Au₄Ca₅Ge (P4/mmm) | TM (remark: doubtful: it includes the strain energy of another functional's geometry) | formation energy: -0.61 eV/atom
AgLa₂P₂O (C2/m) | MACE-MPA-0 (machine-learned potential) (remark: without LO-TO splitting) | highest zone-center phonon: 429 cm-1
MoNb₃CN₂ (Immm), (100) surface, t_film = 6.5 Å | DFT-PBEsol | density of states within about 0.2 eV of the Fermi level: 0.538 states/eV per atom
HfZr2TiO8 (C222) | DFT (LDA) (remark: doubtful: it includes the strain energy of another functional's geometry) | formation energy: -3.71 eV/atom
Be4B (P4/nmm), (100) surface, 8.3 Å film | DFT (r2SCAN) | surface energy: 2.13 J/m2
Mo₂Ta (P4/mmm), (110) surface, t_film = 9.0 Å | DFT-PBEsol | work function: 4.60 eV
Tl3TaS4 (I-43m), Hg substituting for Tl, 1 in 12 | DFT (r2SCAN) | net spin moment of the cell: 0.998 μB | largest spin moment on one atom: 0.320 μB
InLa₃O (R-3m), Tl_{In}, substituted fraction x = 1/7 | r2SCAN+SOC | density of states within about 0.4 eV of the Fermi level: 0.681 states/eV per atom
Ga₄TeSeS₂ (Pm), 2D sheet, number of layers: 3 | r2SCAN+D3(BJ) | cleavage energy: 0.25 J/m2
CoSrAsO₆ (P312), (11-20) surface, t_film = 9.7 Å | DFT (r2SCAN) | largest spin moment on one atom: 1.239 μB
BiMnO₄ (Cmmm), (010) surface, t_film = 10.1 Å | r2SCAN+rVV10 | theoretical band gap: 0.00 eV
Ag₈Au (I4/mmm), (100) surface, t_film = 4.3 Å | DFT-PBEsol | surface energy: 1.18 J/m2
ordered Zr₀.₇₅Ti₀.₂₅As (P3m1), (11-20) surface, t_film = 7.5 Å | hybrid DFT (HSE06) | work function: 4.09 eV
Al₄GaAs₄Sb (I-4m2), (100) surface, t_film = 8.2 Å | hybrid DFT (HSE06) | theoretical smallest direct gap: 1.873 eV
In₄SbSe₃ (I4/mmm), (100) surface, t_film = 5.9 Å | r2SCAN+D3(BJ) | surface energy: 0.35 J/m2
LaPdGa2Al4 (P4/mmm) | DFT (r2SCAN) | density of states within about 0.4 eV of the Fermi level: 0.221 states/eV per atom
Au₃K₃As₂ (R-3m) | sX-LDA (remark: doubtful) | electron effective mass: 0.35 m_e
ZnSnSeTe (P6₃mc) | r2SCAN+rVV10 | hole mass (harmonic mean over directions): 0.250 m_e
Al₂Ga₂As₃Sb (Cmm2), V_{As} (q = 0) (site 1 of 2), 32-atom cell, chemical potentials of the pure elements | MACE-MPA-0 (machine-learned potential) | formation energy: 2.69 eV
Hf2TaNi (P4/mmm), (110) surface, 6.6 Å film | DFT (r2SCAN) | mean distance to the nearest neighbour: 2.703 Å | distance between the film's outermost nuclei: 4.453 Å | shortest distance between two atoms: 2.560 Å
Cd₂Th (P6/mmm), (11-20) surface, t_film = 7.5 Å | r2SCAN+D3(BJ)-ATM (remark: doubtful) | density of states within about 0.2 eV of the Fermi level: 0.999 states/eV per atom
MoCrY₂CSi₂ (Cm), (010) surface, t_film = 5.6 Å | DFT-PBEsol | surface energy: 2.29 J/m2
Mo₂V₇ (C2/m) | PET-OMAD-S (machine-learned potential) | lowest optical phonon at the zone centre (negative if imaginary): 85.15 cm⁻¹
V2IrC (R3m), (11-20) surface, 4.2 Å film | hybrid DFT (HSE06) | theoretical band gap: 0.00 eV
PtCo₂ (Pnma), (100) surface, t_film = 7.7 Å | HSE03 (remark: doubtful: the cells may be in different spin or electronic states, so their differences needn't come from the stated change) | work function: 4.54 eV
AlZnIr₂, slab cut parallel to the (110) plane, ≈13 Å thick, Ir → Co substitution at the outermost Ir sites | hybrid DFT (HSE06) (remark: doubtful) | density of states within about 0.2 eV of the Fermi level: 0.249 states/eV per atom
AlGa₂AsTe₂S (Cm) | vdW-DF-cx (remark: doubtful: it includes the strain energy of another functional's geometry) | formation energy: -0.46 eV/atom
Sc4AgAl3 (Pmmm), Zr substituting for Sc (next to 8 Al), 1 in 16 | PET-MAD-S 1.6 (machine-learned potential) | substitution energy: 0.26 eV
Al₂CuTa (P4/mmm), V_{Al} (q = 0), calculated in a cell of 32 atoms | hybrid DFT (HSE06) | density of states within about 0.4 eV of the Fermi level: 0.254 states/eV per atom
Zn₂Ag₂MgSr (P-3m1), (11-20) surface, t_film = 9.0 Å | hybrid DFT (HSE06) | work function: 3.54 eV
MgYAuAg (F-43m), (110) surface, 4.9 Å film | hybrid DFT (HSE06) | work function: 3.24 eV
ZnAg₂La₃ (P4/mmm), (110) surface, t_film = 7.9 Å | vdW-DF2 | work function: 3.45 eV